Simulation summary

formula; symmetry; functional; result
BaRh2Sn; P63/mmc; r²SCAN; "real part of the relative permittivity at 633 nm 0.19; ε″(633 nm) 12"
LuMn2Ge2; I4/mmm; r²SCAN; "per-atom electron population of the occupied Ge(4s) states 1.4; centroid of the occupied Ge 4s PDOS (E_F = 0) -9.48 eV; per-atom electron population of the occupied Ge(4p) states 3.3; centroid of the occupied Ge 4p PDOS (E_F = 0) -3.51 eV"
TiGeAs; P4/nmm; r²SCAN; "Ti-3d N(E_F) per eV per Ti atom 0.61; Ge-4s N(E_F) per eV per Ge atom 0.021; Ge-4p N(E_F) per eV per Ge atom 0.15; As-4s N(E_F) per eV per As atom 0.008; As-4p N(E_F) per eV per As atom 0.22"
Ba4CaSn3O12; Im-3m; r²SCAN; "V_zz(Ba) 1.48 ×10²¹ V/m²; quadrupole asymmetry parameter for barium 0.00; absolute value of eQV_zz/h at the barium nucleus 8.43 MHz; highest Ba NQR frequency 4.22 MHz; V_zz(Ca) 0.00 ×10²¹ V/m²; V_zz(Sn) -18.3 ×10²¹ V/m²"
Sr2NiAgSn4; Amm2; r²SCAN; "⟨V_Bader⟩(Sr) 20.5 Å^3; ⟨V_Bader⟩(Ni) 18.2 Å^3; ⟨V_Bader⟩(Ag) 25.1 Å^3; ⟨V_Bader⟩(Sn) 31.1 Å^3"
Sc3O3Se; R-3; r²SCAN; cell volume per atom 14.9 Å³ per atom
Sc4CoRhCu2; R-3m; r²SCAN; "V_zz(Co) 0.61 ×10²¹ V/m²; quadrupole asymmetry parameter for cobalt 0.00; absolute value of eQV_zz/h at the cobalt nucleus 6.18 MHz; highest Co NQR frequency 1.32 MHz; V_zz(Rh) -1.08 ×10²¹ V/m²; quadrupole asymmetry parameter for rhodium 0.00"
LaMg2Sb2; Cmcm; r²SCAN+rVV10; cell volume per atom 26.7 Å³ per atom
RbK3In2Br6; C2/m; r²SCAN+rVV10; "⟨V_Bader⟩(Rb) 28.6 Å^3; ⟨V_Bader⟩(K) 21.9 Å^3; ⟨V_Bader⟩(In) 32.9 Å^3; ⟨V_Bader⟩(Br) 45.3 Å^3"
Y5Ga2B8; P4/mbm; r²SCAN; maximum ρλ over the transport axes 34.7 ×10⁻¹⁶ Ω m²
C7H3NF2; P-1; r²SCAN+rVV10 shifted to the HSE06 gap; "refractive index at 589 nm nearly normal to the bc plane 1.45; n(589 nm) at 19° from c 1.84; refractive index at 589 nm in a direction 40° from the b axis 2.10"
ErYCBr2; P3m1; r²SCAN+rVV10; cell volume per atom 23.2 Å³ per atom
Ac2Fe2Ge2C; C2/m; r²SCAN; "average Ac Bader charge 1.70 e; average Fe Bader charge 0.19 e; average Ge Bader charge -1.12 e; average C Bader charge -1.54 e"
Pr2Co2SiC; Immm; r²SCAN; B_0 104 GPa
silver tetracyanoaurate; P2/c; r²SCAN; "44 component of the elastic stiffness tensor in Voigt notation 4.5 GPa; 55 component of the elastic stiffness tensor in Voigt notation 22.3 GPa; 66 component of the elastic stiffness tensor in Voigt notation 4.9 GPa; 15 component of the elastic stiffness tensor in Voigt notation -30.1 GPa; 25 component of the elastic stiffness tensor in Voigt notation -7.4 GPa; 35 component of the elastic stiffness tensor in Voigt notation -17.5 GPa"
Zr2OsPtSb2; I-42d; HSE06; theoretical VBM–CBM gap 1.75 eV
VTe2; R3m; HSE06; theoretical smallest direct band-gap energy E_g,dir 1.08 eV
FePd12Sn3; P4/mmm; r²SCAN; "maximum ρλ over the transport axes 29.2 ×10⁻¹⁶ Ω m²; degree of spin polarization of the current 44 %"
alpha-calcium zinc phosphate; -; HSE06; "theoretical smallest direct band-gap energy E_g,dir 5.94 eV; theoretical energy gap including spin-orbit interaction 5.89 eV"
NaLiUF6; P42nm; r²SCAN+U; "magnitude of the U spin magnetic moment with spin-orbit coupling 1.58 μ_B; total spin moment (SOC included) 1.91 μB per formula unit"
C18H22N4O8; P-1; r²SCAN+rVV10 shifted to the HSE06 gap; "refractive index at 589 nm in a direction 26° from the b axis 1.52; n (λ = 589 nm, E at 46° to a) 1.98; n(589 nm) at 45° from c 2.21"
LaMnN3; C2/m; r²SCAN shifted to the HSE06 gap; "n (λ = 589 nm, E at 18° to a) 2.83; n(589 nm) at 12° from c 3.25; refractive index n along [010] at λ = 589 nm 4.36"
Na2LiPdF6; P21/c; r²SCAN; conduction-band effective mass 26.00 m_e
GdYCu2O4; P-3m1; r²SCAN; "m_h* (ab plane) 3.2 m_e; effective mass of holes in the c direction 12 m_e"